crystal & symmetry & system & functional & remark & result \\
\hline
a-MgSiO3 & - & reaction Mg-O + H2 → Mg-H + H-O of one molecule with one Mg-O bond, at one 2.03 Å bond picked as typical, with the attacked Mg bonded to 5 O, and the leaving O to 1 Si and 2 Mg at angles of 121° and 124° to the bond, before the molecule comes & r2SCAN+rVV10 & a learned potential made the glass & attacked-Mg Bader charge 1.70 e; QTAIM charge of the leaving O atom -1.64 e \\
bare GaP (001) slab with a mixed-dimer 2×4 reconstruction & - & neutral Si atom on Ga's site, 2.36 nm² cell & HSE06-D3(BJ)//r2SCAN+rVV10 & r2SCAN+rVV10 missed its lab check; the reference's carrier lies at the surface, so it depends on that one's depth & E(top layer) − E(layer 6) -0.44 eV; segregation energy from the sixth atomic layer to the second atomic layer (a fourfold site next to one cation) (negative if favourable) -0.53 eV; segregation energy from the sixth atomic layer to the second atomic layer (a fourfold site next to two cations) (negative if favourable) -0.56 eV; segregation energy from the sixth atomic layer to the second atomic layer (a threefold site next to one cation) (negative if favourable) -0.39 eV; segregation energy from layer 6 to layer 4, negative if favorable -0.41 eV \\
diamond-cubic Ge & Fd-3m & P on Ge's site next to S on Ge's site, at the measured lattice, charge +1, C3v symmetry & PBEsol & - & average distance between the defect P and its 3 neighbouring Ge atoms in a supercell of 64 lattice sites sampled at a single k-point 2.351 angstrom; average distance between the defect S and its 3 neighbouring Ge atoms in a supercell of 64 lattice sites sampled at a single k-point 2.393 angstrom \\
low-cristobalite SiO2(101) carrying 4.9 single (Q³) SiOH groups per 100 Å² & - & reaction O-SiH(NMe2)(OH)* + H2O → O-SiH(OH)2* + HNMe2 (co-reactant's ligand exchange; following O-H* + SiH(NMe2)3 → O-SiH(NMe2)2* + HNMe2 and then O-SiH(NMe2)2* + H2O → O-SiH(NMe2)(OH)* + HNMe2; the grafted Si is bonded to one O of the surface), 1.63 nm² cell & r2SCAN+rVV10 & this method missed its lab check on barriers; a higher saddle may lie on the way; the path ends above the lowest product, and the step's own rise may be far lower & overall ΔE‡ including the desorption step (greatest rise from any state to any that follows it) 0.92 eV \\
bixbyite In2O3 & Ia-3 & Mo on In's site next to interstitial H, on the In site with 6 O neighbours at a mean 2.19 Å, net spin 1 μB at charge +3 and 2 μB at charge +2 & DD-r2SCAN & a lower electronic state was found; the pair isn't bound at some charges; the host also self-traps holes; such barriers missed their lab check, and real ones can be far lower & E_b (Marcus), hole capture, q = +2 0.31 eV \\
Pt2Al3 & P-3m1, #164 & freestanding 0.44-nm-thick (10-10)-oriented thin film, 4 atomic layers, both faces Al-terminated, 300 K, current along [1-210] & PBEsol + non-self-consistent spin-orbit coupling on rescaled r2SCAN geometries & not checked against measurements; very sensitive to the Fermi level & ballistic conductance per width G/W at -0.2 eV relative to the Fermi level 1.55 G₀/nm; ballistic conductance per width G/W at -0.1 eV relative to the Fermi level 1.02 G₀/nm; ballistic conductance per width G/W at +0.1 eV relative to the Fermi level 4.07 G₀/nm; ballistic conductance per width G/W at +0.2 eV relative to the Fermi level 4.16 G₀/nm \\
vacant O site near the interface of orthorhombic-phase HfO2(100) on amorphous SiO2 & - & 5.0 Å into the amorphous SiO2 from interface 1, total charge 0, reaction: Si-Si + H2O → Si-OH + H-Si & r2SCAN+rVV10 & one path at one site in one model; may include a change elsewhere in the stack; the start differs between HSE06 and r2SCAN; not checked against measurements & E_IS relative to neutral site + H2O(g) -0.55 eV \\
indium zinc oxide (amorphous, 1 In per 3 Zn) & - & O atom (bonded to 1 In and 3 Zn; 3.60 Å from the defect) at an O vacancy with one H 3.5 Å away (charge -1; as H on metal; the missing O was bonded to 1 In and 3 Zn; the metals nearest to the vacant site are Zn at 1.5 Å, Zn at 2.0 Å, Zn at 2.1 Å, In at 2.1 Å and In at 3.5 Å) & r2SCAN & not checked against measurements; a learned potential made the glass; it may ionize in a larger cell; metals trap two of the electrons, and in HSE06 such forms are almost never as stable as charge +1; without the cell's charged background, about 0.2 eV higher per unit of positive charge; with the core hole its sign may differ & O 1s binding energy shift without final-state effects, relative to the O average in the defect-free film 0.14 eV; initial-state O 1s core-level binding energy shift relative to the same atom in the defect-free structure 0.04 eV \\
the reaction Ir(C2H4)2(acac)* → Ir(C2H4)2* + acac* on Ir(211) precovered with 7.7 CO per nm² & - & 1.82 nm² cell, acac: acetylacetonate & r2SCAN+rVV10//rev-vdW-DF2 & the same calculation in rev-vdW-DF2 missed its lab check on clean surfaces' barriers; the barrier may be too high, as the path starts above the reactants' lowest state; DFT didn't follow the whole path; it binds differently on the clean surface & ΔΔE_TS (covered − clean, each vs. gas phase) 2.56 eV \\
aqueous conversion of [Cu(NH2OH)3(H2O)3]²⁺ (octahedral, doublet, ligand bound by 1 O on N and 2 amine N, protonated at O on N ×2 and amine N) to [Cu(NH2OH)3(H2O)2]²⁺ (square pyramidal, doublet, ligand bound by 1 O on N and 2 amine N, protonated at O on N ×2 and amine N) & - & balanced by liquid water; ligand, in any protonation state: hydroxylamine & ωB97M-V/SMD//B3LYP-D4 with 12 explicit outer waters and a learned potential's vibrations & not checked against measurements; unsure by about 10 kJ/mol & change in standard Gibbs free energy at 25 °C 3.0 kJ mol⁻¹ \\
reaction TiF4* → TiF3* + F* on Al-terminated γ-TiAl(110) precovered with 17.5 Al per nm² & - & 1.37 nm² cell & rev-vdW-DF2 & this method missed its lab check on clean surfaces' barriers; the saddle has no imaginary mode on a rigid slab & activation barrier relative to the adsorbed reactant 0.73 eV; transition-state energy referenced to the vapour-phase reactant -0.88 eV; ΔΔE_TS (covered − clean, each vs. gas phase) 0.56 eV \\
vacuum-separated ZrO2 (001) slab containing 6 cation layers and constructed from the monoclinic structure (space group P21/c) & - & 2×1 cell, bare, doped with 1 Ta for Zr and 1 N for O per 54 Å² cell, dopants in the second cation layer & r2SCAN on r2SCAN+rVV10 geometries & not checked against measurements & dissolution energy of monoclinic TaON in the host, releasing monoclinic ZrO2 0.306 eV per Ta; Δ(E_vac,near − E_vac,far) on doping (faces near to and far from the dopants) 0.27 eV \\